{"formula": "Bi2Ca4O9", "sg": "P-3c1, #165", "xc": "r²SCAN", "theoretical density [g/cm3]": 5.53, "energy relative to competing phases [meV per atom]": 7, "cohesive energy [eV/atom]": 4.82}